* underdense amorphous InGaZnO₄ of density 5.53 g/cm³, Ga atom (bonded to 4 O and 1 H; to 5 O without the defect; 1.71 Å from the defect) at an O vacancy holding one H (charge -1; as H on metal; the missing O was bonded to 1 In, 1 Ga and 2 Zn; nearest metals Zn at 1.9 Å, Ga at 1.9 Å, In at 2.3 Å, Zn at 2.4 Å and Ga at 3.5 Å): HSE06 on r2SCAN geometries (remark: such values missed their lab check; a learned potential made the glass; it may ionize in a larger cell; metals trap two of the electrons, and in HSE06 such forms are almost never as stable as charge +1) gallium-71 quadrupolar coupling C_Q -12.2 MHz